Q: What does PBEsol on r2SCAN geometries give for an Bi atom dissolved interstitially in amorphous SiO2 (charge q = +3, EF − E_VBM = Eg/2, mean of the per-cell minimum-energy sites) (remark: not checked against measurements; a learned potential made the glass)?
A: The solution energy (against bulk Bi) is 6.52 eV and the solution energy (against a free Bi atom) is 3.61 eV.

Q: What does HSE06 ΔSCF on r2SCAN+rVV10 geometries give for a surface Zr atom (bonded to 6 O, and to O of the adsorbate; 1.4 Å below the adsorbate-free surface's top heavy atom; one of 3 alike) beside intact adsorbed Mo(CO)6 on clean m-ZrO2(-111) (adsorption density 0.75 nm⁻²) (remark: its lab check passed, but had no case like this; its calibration, in a metal, may not carry over; less sure, as electrons probably drifted into a level that the hole pulls down; less sure for a transition metal in a compound)?
A: The core-level Zr 3d5/2 binding energy (from the vacuum level of the adsorbate-free surface, calibrated to one measured line) is 186.82 eV.

Q: What does RPBE ΔSCF on r2SCAN+rVV10 geometries give for a surface Ti atom (bonded to 5 N, and to 2 C of the adsorbate; 0.1 Å below the adsorbate-free surface's top heavy atom; one of 2 alike) beside intact adsorbed pyridine on bare TiN(100) (coverage 0.86 per nm²) (remark: its lab check passed, but had no case like this; its calibration, in a metal, may not carry over)?
A: The core-level Ti 2p3/2 binding energy (from the Fermi level, calibrated to one measured line) is 454.84 eV.

Q: What does r2SCAN+rVV10 give for a surface Si atom (bonded to 3 Si, and to C of the adsorbate; 0.4 Å below the adsorbate-free surface's top heavy atom; one of 2 alike) beside intact adsorbed CH2 on pristine p(2×2)-reconstructed Si(100) with buckled dimers (adsorption density 0.85 nm⁻²)?
A: The shortest bond length Si-Si is 2.34 Å, the longest bond length Si-Si is 2.36 Å and the bond length Si-C (to the adsorbate) is 1.91 Å.

Q: What does HSE06 give for an O_i-Hf_In pair in Ga1 In1 O4 Zn1 [P2/m, no. 10] (Ga and Zn ordered in rows, charge 0, spin 1/2, on the In site with 6 O at a mean 2.19 Å, about Cs symmetry, nucleus: In with 6 O at 2.09 to 2.25 Å, 4.45 Å from the atom with the most spin, mean of 2 alike) (remark: this charge is never the stable one; the isotropic part lacks core polarization)?
A: The isotropic ¹¹⁵In hyperfine coupling a is 11.8 MHz and the axial ¹¹⁵In hyperfine coupling b (A∥ = a + 2b) is 1.70 MHz.

Q: What does ωB97M-V//ωB97X-D3(BJ) give for gaseous TiCl2(OH)⁻ (triplet, anion of: dichloro(hydroxo)titanium) (remark: the singlet is spin-contaminated, so the true gap may differ much; a structure keeps a stray imaginary mode)?
A: The electronic energy of the singlet relative to the triplet is 0.21 eV.

Q: What does r2SCAN on r2SCAN+rVV10 geometries give for a surface F atom (bonded to 2 Hf; 0.2 Å below the adsorbate-free surface's top heavy atom; one of 3 alike) beside intact adsorbed SiMe2(NMe2)2 on fluorinated (-111) face of monoclinic-phase HfO2 carrying 18.3 fluorine atoms per square nanometer (adsorption density 0.76 nm⁻²) (remark: the surface is metastable, as it has a lower form; a bond of the surface opens)?
A: The Bader charge of F (ground state) is -0.76 e, the Bader charge of F (with the core hole, counting its charge) is -0.01 e and the range of the initial-state F 1s shifts over the like atoms (highest less lowest) is 0.50 eV.

Task: estimate the HSE06 ΔSCF result for an O atom (bonded to 2 Si at 1.62 Å with an angle of 160°; 4.9 Å from the defect's centre; 5.3 Å into the amorphous SiO2 from the interface) at an O vacancy (charge 0; 3.3 Å into the amorphous SiO2 from the interface) in a stack of orthorhombic-phase (100) Hf0.5Zr0.5O2 on top of a-SiO2 (remark: atoms' shifts narrowly missed their lab check; one small model of the interface; the alloy is an ordered stand-in).
Answer: core-level O 1s binding-energy shift (relative to the same atom without the defect) -0.02 eV